Simulation summary

monoclinic Na₂TcI₈ (C2/m) / hybrid DFT (HSE06) / theoretical least direct gap: 1.68 eV
orthorhombic MnCuZnGa (Pmmm) / DFT (r2SCAN) / volume: 13.4 Å³/atom